DFT results

Crystal & Symmetry & Functional & Reaction energy for F2 evolution [eV per molecule] & Mass of F2 liberated in step 1 per unit mass of starting material [%] \\
\hline
RbCuF4 & I4/mcm, #140 & r2SCAN & 1.06 & 2.5 \\